Computed values

Task: estimate the DFT (LDA) result for LaY4As5 (R-3m, rhombohedral).
Answer: formation energy -1.60 eV per atom

Task: estimate the MACE-MPA-0 (machine-learned potential) result for MnFe2PdNi8 (Pmmm, orthorhombic).
Answer: formation energy -0.09 eV per atom

Task: estimate the DFT (PBE) result for LiBiO2 (P4mm, tetragonal) (remark: doubtful: it includes the strain energy of another functional's geometry).
Answer: formation energy -1.40 eV per atom

Q: What does PET-OMat-S (machine-learned potential) give for IrNiSi2 (Pmm2)?
A: The formation energy is -0.50 eV per atom.

Task: estimate the SevenNet-0 (machine-learned potential) result for BaSrZrSnO6 (Pmmm, orthorhombic).
Answer: formation energy -2.75 eV per atom

Q: What does DFT (PBEsol) give for SnSi2Ge3 (I-4m2, tetragonal)?
A: The formation energy is 0.06 eV per atom.

Q: What does PBE+D4 give for TlGaP2 (R3m, rhombohedral)?
A: The formation energy is -0.06 eV per atom.

Task: estimate the DFT (PBEsol) result for HgZn4Se3Te2 (R3m).
Answer: formation energy -0.45 eV per atom

Task: estimate the DFT (PBEsol) result for ZrH4 (Cmcm).
Answer: formation energy -0.21 eV per atom

Q: What does DFT (LDA) give for Sn5ZnO6 (P4mm, tetragonal)?
A: The formation energy is -1.34 eV per atom.

Task: estimate the WC result for GaScO3 (R-3c, rhombohedral).
Answer: formation energy -2.72 eV per atom

Q: What does DFT (PBEsol) give for TiMo2NbO8 (Immm, orthorhombic)?
A: The formation energy is -2.44 eV per atom.

Task: estimate the DFT (PBE) result for Sr2ZrTiO6 (Fm-3m, cubic) (remark: doubtful: it includes the strain energy of another functional's geometry).
Answer: formation energy -3.20 eV per atom

Task: estimate the PET-OMat-S (machine-learned potential) result for Mn3CoPdNi (P4mm, tetragonal).
Answer: formation energy -0.09 eV per atom

Task: estimate the DFT (PBE) result for Ge5Si3 (P3m1, trigonal).
Answer: formation energy 0.03 eV per atom

Task: estimate the PET-OMAD-S+D3(BJ) (machine-learned potential) result for CsRbPb2Cl6 (P4/mmm).
Answer: formation energy -1.57 eV per atom

Q: What does DFT (PBE) give for SrPb (Cmcm)?
A: The formation energy is -0.55 eV per atom.

Q: What does DFT (PBEsol) give for HfZr4VN6 (Pm)?
A: The formation energy is -1.80 eV per atom.

Q: What does PET-MAD-S 1.6 (machine-learned potential) give for Hf3W3Sb2 (R32)?
A: The formation energy is -0.02 eV per atom.

Task: estimate the SevenNet-0 (machine-learned potential) result for Sn2Zn2Se3Te (P4/mmm, tetragonal).
Answer: formation energy -0.34 eV per atom

Task: estimate the r2SCAN+rVV10 result for BaSr2Zr3O9 (P4/mmm) (remark: doubtful: it includes the strain energy of another functional's geometry).
Answer: formation energy -3.68 eV per atom

Q: What does DFT (PBE) give for Hf3Zr4C2N5 (I4mm, tetragonal) (remark: doubtful: it includes the strain energy of another functional's geometry)?
A: The formation energy is -1.63 eV per atom.

Q: What does DFT (PBE) give for In4Ga2P5As (Pm, monoclinic)?
A: The formation energy is -0.27 eV per atom.

Q: What does DFT (LDA) give for PbSiCSn (P3m1)?
A: The formation energy is 0.46 eV per atom.

Q: What does PW91 give for 2H delafossite CuAlO2?
A: The formation energy is -2.11 eV per atom.

Task: estimate the r2SCAN+D3(BJ) result for NaSr2SiI (P4mm, tetragonal) (remark: doubtful: it includes the strain energy of another functional's geometry).
Answer: formation energy -0.72 eV per atom

Task: estimate the vdW-DF result for LaAgLi (P-6m2, hexagonal).
Answer: formation energy -0.19 eV per atom

Q: What does DFT (r2SCAN) give for TiO2 (P6_422, hexagonal) (remark: doubtful: it includes the strain energy of another functional's geometry)?
A: The formation energy is -3.22 eV per atom.
Experimentally, TiO2 (rutile, P42/mnm) has a formation enthalpy of -944.75 kJ/mol (298 K, internally consistent dataset, optimised value).

Q: What does DFT (PBE) give for Fe3AlH (Pm-3m, cubic) (remark: doubtful: it includes the strain energy of another functional's geometry)?
A: The formation energy is -0.15 eV per atom.

Task: estimate the DFT (PBEsol) result for Sr5Cl2Br8 (P4/n, tetragonal).
Answer: formation energy -2.36 eV per atom

Task: estimate the DFT (PBEsol) result for MgLaAlO4 (I4mm, tetragonal).
Answer: formation energy -2.56 eV per atom

Q: What does r2SCAN+rVV10 give for WMoSe4 (P3m1)?
A: The formation energy is -0.42 eV per atom.